Computed values

Compound, Symmetry, Case, Functional, Remark, Result
amorphous InGaZnO_x (In/Ga/Zn molar ratio 2/1/2), -, "O atom (neighbours Ga at 1.82 Å (which has 4 O), Zn at 2.01 Å (4 O), In at 2.28 Å (5 O), In at 2.46 Å (6 O); 3.28 Å from the defect) at an O vacancy (charge +2; the missing O was bonded to 3 In; nearest metals In at 2.3 Å, In at 2.4 Å, In at 2.5 Å, Zn at 3.2 Å and In at 3.4 Å)", r2SCAN with a full core hole, such values missed their lab check; a learned potential made the glass; includes a lasting rearrangement of the glass, "ΔE_onset (O K-edge XAS, relative to the same atom without the defect) -0.03 eV; E_centroid(with defect) − E_centroid(without defect) for the same atom's O K-edge absorption -0.32 eV"
reaction Ru(dmpd)2* → Ru(dmpd)* + dmpd* on Ru(0001) precovered with 5.0 H per nm², -, "1.59 nm² cell, dmpd: 2,4-dimethylpentadienyl", harmonic transition-state theory on RPBE//rev-vdW-DF2, "the barrier may be far too high, as the path may not begin at the reactant's lowest pose; the search may have missed a lower arrangement of the layer; any barrier to entering the layer is left out; DFT didn't follow the whole path; the saddle is mainly another motion than the bond's breaking; may be too fast, as any rise to the separated fragments isn't counted", "log10(sr) at 300 °C, with sr the reactive sticking coefficient without blocking by the layer -23.3"
amorphous InGaZnO_x (In/Ga/Zn molar ratio 4/1/1), -, "In atom (with a share of the trapped electrons; neighbours O at 2.04, 2.10, 2.29 and 2.36 Å; nearest metal In at 2.66 Å; 2.27 Å from the defect) at an O vacancy (charge 0; the missing O was bonded to 3 In; nearest metals In at 1.5 Å, In at 2.3 Å, In at 2.8 Å, In at 3.8 Å and In at 3.9 Å)", r2SCAN ΔSCF, not checked against measurements; a learned potential made the glass; includes a lasting rearrangement of the glass, In 3d core-level shift (CLS) from the mean In binding energy in the pristine film 0.13 eV
product complex of the gas-phase protolysis MoO2(acac)2 + HI → MoO2(acac)I + Hacac, -, "singlet; Hacac: acetylacetone (enol), acac: acetylacetonate", ωB97M-V//ωB97X-D3(BJ), not checked against measurements, enthalpy relative to the separated reactants at 298 K -44.3 kJ mol⁻¹
additional N atom in a-Ru37Ta37N26, -, "mean of all supercells, at the rate-limiting saddle of the lowest-barrier percolating path", DFT-r2SCAN, a learned potential made the glass, nearest-neighbour distance of N 1.94 Å; Nc of N 4.3
amorphous In-Ga-Zn oxide (In:Ga:Zn = 3:2:1), -, "In atom (bonded to 6 O; 2.80 Å from the defect) at interstitial H (charge +1; as a hydroxyl; nearest metals Ga at 2.5 Å, In at 2.6 Å, In at 2.7 Å, In at 2.8 Å and In at 2.8 Å)", DFT-r2SCAN, "such values missed their lab check, which had only other elements; a learned potential made the glass", C_Q (e²qQ/h) of ¹¹⁵In 172 MHz; electric field gradient asymmetry parameter 0.48
"Si-O bond breaking by HF2⁻ (aqueous, SiO_xN_y cluster model Si(OH)3-OSi(NH2)3)", -, "with 3 extra explicit water molecules and 1 M etchant, via an associative route", ωB97M-V/SMD//B3LYP-D4, this method missed its lab check, "free energy of the pre-reaction complex with respect to the isolated reactants at 25 °C -11.5 kJ mol⁻¹; relative Gibbs energy of TS1 (Si-F formation, 25 °C, separated reactants taken as zero) 29.0 kJ mol⁻¹; free energy ΔG of the reaction intermediate referenced to infinitely separated reactants (adduct, 25 °C) 12.6 kJ mol⁻¹; Gibbs energy of the Si–O cleavage transition state (TS2) at 25 °C measured from the reactants at infinite separation 30.2 kJ mol⁻¹; free energy of the product complex with respect to the isolated reactants at 25 °C 11.1 kJ mol⁻¹"
C on Ga's site with added H near the interface of Al2O3 on GaN(0001), -, "5.9 Å deep in GaN, interface 1, Ga-face (0001) GaN/Al2O3", TASK, one site in one model; a metastable level in HSE06; the passivant doesn't stay bonded at the defect; the same calculation in HSE06 missed its lab check, defect transition level (+2/+1) above EV of GaN 1.81 eV; defect transition level (+1/0) above EV of GaN 1.78 eV
hydroxylated (-111) face of monoclinic-phase HfO2 bearing 2.3 terminal and 2.3 bridging OH groups per square nanometer, -, "surface Hf atom (bonded to 6 O, and to F of the adsorbate; 1.6 Å below the adsorbate-free surface's top heavy atom) beside intact adsorbed CF2, adsorption density 0.76 nm⁻²", PBEsol ΔSCF on r2SCAN+rVV10 geometries, "its lab check passed, but had no case like this; at best metastable, as a reacted form is lower; a bond of the surface opens; less sure for a transition metal in a compound", Hf 4f7/2 chemical shift referenced to the substrate's own Hf 4f7/2 line 0.34 eV
c-boron nitride, -, "N-site O paired with B-site Si, charge 0, atom: Si with 1 O at 1.68 Å, 3 N at 1.73 to 1.91 Å and 1 B at 2.05 Å, part of the defect", r2SCAN ΔSCF, such values missed their lab check; the frozen core may make Si's shifts 10 to 20% too large, ΔEB(Si 2p) relative to Si_B (q = +1) -1.74 eV; Si 2p initial-state CLS vs. Si_B (q = +1) -1.45 eV; final-state component of the Si 2p CLS (vs. Si_B with q = +1) -0.29 eV
HZO, "Pc, monoclinic", "Hf-site W paired with H at an interstitial site, polar orthorhombic phase, Hf and Zr in alternate (001) planes, charge +1, spin 1, about C1 symmetry, nucleus: O with 1 H at 0.97 Å, 1 W at 2.13 Å, 1 Hf at 2.27 Å and 1 Zr at 2.36 Å, 2.13 Å from the atom with the most spin", DFT-HSE06, -, ¹⁷O A-tensor eigenvalue of smallest magnitude 1.04 MHz; ¹⁷O A-tensor eigenvalue of intermediate magnitude 2.28 MHz; oxygen-17 hyperfine interaction tensor eigenvalue farthest from zero 5.38 MHz; core spin-polarisation contribution to A_iso(¹⁷O) 0.27 MHz
reaction Si(CH3)(N(C(CH3)(NCH(CH3)2))(CH(CH3)2))* → SiN(C(CH3)(NCH(CH3)2))(CH(CH3)2)* + CH3* on Co(0001), -, -, rev-vdW-DF2, -, "C-Si bond length in the transition state (breaking bond) 2.59 Å; ν‡ (magnitude of the imaginary frequency, fixed slab) 180 cm⁻¹; q_Bader(ads) at the TS 0.03 e; ZPE(TS) − ZPE(reactant state) -0.09 eV"